Simulation summary

Pca2₁ HfO<sub>2</sub> with 12.5% Gd on cation sites, compensated by vacancies on 3.12% of O sites, clamped to the polar phase's (001) plane at -2% biaxial strain, in its own lowest orientation, one quasi-random Hf28Gd4O62 cell by GGA-PBEsol (remark: not checked against measurements) → shortest edge of the pseudocubic cell 4.962 Å, middle edge of the pseudocubic cell 5.145 Å, longest edge of the pseudocubic cell 5.289 Å
antipolar orthorhombic (Pbca) Hf0.5Zr0.5O2 with Al on 3.12% of the cation sites and P on 3.12% of the cation sites, stress-free, one quasi-random Hf15Zr15AlPO64 cell by GGA-PBEsol (remark: not checked against measurements) → shortest edge of the pseudocubic cell 5.004 Å, middle edge of the pseudocubic cell 5.062 Å, longest edge of the pseudocubic cell 5.227 Å
tetragonal (P42/nmc) ZrO2 with Nd on 6.25% of the cation sites and compensating vacancies on 1.56% of the O sites, clamped to the polar phase's (001) plane at -2% biaxial strain, in its own lowest orientation, one quasi-random Zr30Nd2O63 cell by r2SCAN+rVV10 (remark: not checked against measurements) → shortest edge of the pseudocubic cell 4.982 Å, middle edge of the pseudocubic cell 5.189 Å, longest edge of the pseudocubic cell 5.216 Å